trigonal Ru$_5$Ni$_2$Sn$_4$ (P3m1) was studied in DFT (r2SCAN), where its cell volume per atom equals 16 Å³ per atom.

Within PET-OMat-S (machine-learned potential), cubic Ba$_2$UMnO$_6$ (Fm-3m) is found to have a cell volume per atom of 16 Å³ per atom.

Within SOGGA, cubic WGaF$_6$ (F-43m) is found to have a cell volume per atom of 17 Å³ per atom.

Within DFT (r2SCAN), Y3GaO6 (Cmc21) is found to have a cell volume per atom of 13 Å³ per atom.